Calculated properties

At the OFR2 level, ScTe (scandium telluride) (#194) shows a density of states within about 0.4 eV of the Fermi level of 0.686 states/eV per atom. At the HSE06 level, a Hg substitutional on Al in Zr-Au-Al compound ZrAuAl₂ (#123) (sublattice concentration 1/16) shows a density of states within about 0.4 eV of the Fermi level of 0.343 states/eV per atom. At the HSE06 level, the neutral Y self-interstitial in Y-Pd-Ag compound Y₂PdAg (#123) (32-atom supercell) shows a density of states within about 0.4 eV of the Fermi level of 0.554 states/eV per atom. According to r2SCAN+rVV10, the Co-Ni-Cu compound CoNi₆Cu (#123) has a density of states within about 0.4 eV of the Fermi level of 0.980 states/eV per atom, a spin polarisation near the Fermi level of -70.23 % and a largest spin moment on one atom of 2.055 μB. According to MGGAC, a Hf substitutional on Ti (site 3 of 3) in CrTi₃TaC₅ (chromium titanium tantalum carbide) (#160) (sublattice concentration 1/12) has a density of states within about 0.4 eV of the Fermi level of 0.252 states/eV per atom, a spin polarisation near the Fermi level of 39.62 %, a net spin moment of the cell of 9.48 μB and a largest spin moment on one atom of 2.472 μB. At the PBEsol level, a neutral Si vacancy in Zr2CoSi (Pmc21) (32-atom cell) shows a density of states within about 0.4 eV of the Fermi level of 0.949 states/eV per atom. According to vdW-DF2, a Ca substitutional on In in D019 Ti₃In (sublattice concentration 1/6) has a density of states within about 0.4 eV of the Fermi level of 1.355 states/eV per atom. At the LDA level, a Cu substitutional on Ni (site 3 of 3) in Mn-Fe-Pt-Ni compound Mn₂Fe₄Pt₃Ni₃ (#99) (16.7% Cu doping) shows a density of states within about 0.4 eV of the Fermi level of 1.026 states/eV per atom and a spin polarisation near the Fermi level of -26.81 %. At the PBEsol level, neutral Ca on the Pd site (site 3 of 3) in Ca-Pd-Ag compound Ca₆Pd₅Ag (#65) (36-atom supercell) shows a density of states within about 0.4 eV of the Fermi level of 0.380 states/eV per atom. According to r2SCAN, neutral Ga on the La site in La-Rh-Co-Ga compound LaRh₂CoGa₄ (#166) (32-atom supercell) has a density of states within about 0.4 eV of the Fermi level of 0.511 states/eV per atom. According to rVV10, a neutral Se vacancy in ZrSnS₃Se (#8) (36-atom supercell) has a density of states within about 0.4 eV of the Fermi level of 0.190 states/eV per atom. At the BLYP level, HfTi₂Pt₂NiAl₃ (#38) shows a density of states within about 0.4 eV of the Fermi level of 0.665 states/eV per atom. According to HSE06, the Pt-Al compound Pt₂Al₃ (#164) has a density of states within about 0.4 eV of the Fermi level of 0.161 states/eV per atom. At the HSE06 level, Sc₄SeS₃ (#194) shows a density of states within about 0.4 eV of the Fermi level of 0.358 states/eV per atom. According to HSE06, a neutral N interstitial in TaNb8 (I4/mmm) (27-atom cell) (remark: doubtful) has a density of states within about 0.4 eV of the Fermi level of 0.974 states/eV per atom. At the WC level, CaPd2Ag4 (I4/mmm) shows a density of states within about 0.4 eV of the Fermi level of 0.349 states/eV per atom.